Q: What does hybrid DFT (HSE06) give for Ba2EuO3 [Cmcm, No. 63]?
A: The HSE06 band gap is 1.21 eV.

Q: What does hybrid DFT (HSE06) give for CdMnVO4 [Imma, No. 74]?
A: The HSE06 band gap is 1.16 eV.

Q: What does hybrid DFT (HSE06) give for Sr2BiFeO6 [I4/m, No. 87]?
A: The HSE06 band gap is 1.83 eV.

Q: What does hybrid DFT (HSE06) give for Cr2VO6 [C2/m, No. 12]?
A: The HSE06 band gap is 0.60 eV.

Q: What does hybrid DFT (HSE06) give for Zn2Ru(CN)6 [P-31m, No. 162]?
A: The HSE06 band gap is 4.02 eV.

Q: What does hybrid DFT (HSE06) give for BaNi4O8 [R-3m]?
A: The HSE06 band gap is 1.59 eV.

Task: estimate the hybrid DFT (HSE06) result for V2TcO6Cl2 [P-3m1, No. 164].
Answer: HSE06 band gap 1.94 eV

Q: What does hybrid DFT (HSE06) give for Bi4O5Se [P-1, No. 2]?
A: The HSE06 band gap is 1.40 eV.

Task: estimate the hybrid DFT (HSE06) result for AlRhS3 [R3c, No. 161].
Answer: HSE06 band gap 1.62 eV

Task: estimate the hybrid DFT (HSE06) result for Ca2TiReO6 [P21/c].
Answer: HSE06 band gap 1.43 eV

Q: What does hybrid DFT (HSE06) give for MnAs2S4 [C2/c]?
A: The HSE06 band gap is 2.24 eV.

Q: What does hybrid DFT (HSE06) give for NaRuO3 [Pnna]?
A: The HSE06 band gap is 2.13 eV.